According to HSE06 hybrid DFT, indium at the zinc position (In_Zn) (next to 1 Co, 2 Mg and 9 Zn) in MgCoZn₁₁ (space group P-1) (1 in 22) has a density of states within about 0.4 eV of the Fermi level of 0.280 states/eV per atom.
At the r2SCAN meta-GGA level, nickel at the chromium position (Ni_Cr) in TaNb₂CrN₂ (space group P4/nmm) (1 in 8) shows a density of states within about 0.4 eV of the Fermi level of 0.550 states/eV per atom.
According to r2SCAN+SOC, Zr4C3P (space group R-3m) has a density of states within about 0.4 eV of the Fermi level of 0.162 states/eV per atom.
At the r2SCAN+SOC level, nitrogen at the sulfur position (N_S) (site 2 of 3) in Ag₂GeSbS₄ (space group Pmn2₁) (1 in 16) (remark: doubtful: the cells may differ in a second way, such as a distortion that only some of them made, so their differences needn't come from the stated change) shows a density of states within about 0.4 eV of the Fermi level of 0.127 states/eV per atom.